Calculated properties

| Formula | Symmetry | Theory | Energy of mixing ΔE_mix (reference states: MgSe and MgS, both in space group I-43m) [meV atom⁻¹] |
|---|---|---|---|
| orthorhombic ordered MgSe0.5S0.5 | Fmm2 | LAK | 2.482 |